We ran HSE on rhombohedral Eu3Bi2 (space group R-3c) and found that its maximum site-projected spin moment is 6.732 μ_B. When BiVF6 (space group R-3) is calculated with HSE, the maximum site-projected spin moment is 1.869 μ_B. We ran LDA on hexagonal MnSe (manganese selenide) (space group P6_3/mmc) and found that its maximum site-projected spin moment is 3.614 μ_B. We ran HSEsol on cubic RbKNaCuF6 (space group F-43m) and found that its maximum site-projected spin moment is 1.207 μ_B. We ran rMGGAC on rhombohedral CsReF6 (space group R-3) and found that its maximum site-projected spin moment is 1.609 μ_B. We ran LDA on cubic Cu2MnGa (space group Fm-3m) (all spins aligned parallel) and found that its maximum site-projected spin moment is 3.107 μ_B. We ran HSE on Cs2MnF5 (space group P4/mmm) (+1% biaxial strain in the (001) plane) (remark: not the ground state) and found that its maximum site-projected spin moment is 3.770 μ_B. When triclinic CrPtF6 (space group P-1) is calculated with HISS, the maximum site-projected spin moment is 2.504 μ_B. When triclinic FeTeCl7 (space group P1) (pressurized to 8 GPa) is calculated with HSE06+D3(BJ), the maximum site-projected spin moment is 3.935 μ_B. We ran rev-vdW-DF2 on MnAlCl6 (space group C2/m) and found that its maximum site-projected spin moment is 3.646 μ_B. When tetragonal Ir4CoAl5 (space group P4/mmm) (-1.2% isotropic strain within the (001) plane) is calculated with GGA-PBEsol (remark: doubtful: two programs disagree under PBEsol), the maximum site-projected spin moment is 0.000 μ_B. We ran GGA-PBEsol on tetragonal U2Cu2In (space group P4/mbm) (remark: not the ground state; doubtful: differences from other cells or methods may come from unequal k-meshes, smearings or other settings) and found that its maximum site-projected spin moment is 2.117 μ_B. We ran LDA+U on Mg6MnO8 (space group Fm-3m) (+1% uniaxial strain along [001]) and found that its maximum site-projected spin moment is 2.840 μ_B. We ran LDA on rhombohedral TlUF6 (space group R-3) and found that its maximum site-projected spin moment is 0.930 μ_B. When trigonal Rb2KCrI6 (space group P-3m1) is calculated with GGA-PBEsol, the maximum site-projected spin moment is 2.987 μ_B. We ran HSE on orthorhombic U3O8 (triuranium octoxide) (space group Cmmm) (C222 before optimization) and found that its maximum site-projected spin moment is 0.837 μ_B.